DFT results

Compound; Case; Theory; Remark; Result
Mo((CH3)3CN)2(N(CH3)2)2 adsorbed on Si-terminated tetragonal MoSi2(112) precovered with 4.8 Cl per nm²; periodic surface cell of 1.65 square nanometres; rev-vdW-DF2; "the surface itself rearranges; the layer rearranges into a higher form than its reference, and a lower one may exist"; "nearest-neighbour distance from adsorbate Mo to surface Mo 3.44 angstrom; nearest surface Si distance from adsorbate N 1.87 angstrom; length of the longest C-C bond within the adsorbed species 1.54 angstrom; d_max(Mo-N) within the adsorbate 2.28 angstrom; d_max(C-N) within the adsorbate 1.49 angstrom"
adsorbed MoO2Br2 on Mo(321) with preadsorbed CH3 at 7.2 per nm²; periodic surface cell of 1.11 square nanometres; rev-vdW-DF2; "the layer rearranges into a higher form than its reference, and a lower one may exist; the search may have missed a lower arrangement of the layer"; "nearest-neighbour distance from adsorbate Mo to surface Mo 2.52 angstrom; nearest surface Mo distance from adsorbate Br 2.69 angstrom; nearest surface Mo distance from adsorbate O 2.02 angstrom; d_max(Mo-Br) within the adsorbate 2.71 angstrom; d_max(Mo-O) within the adsorbate 2.04 angstrom"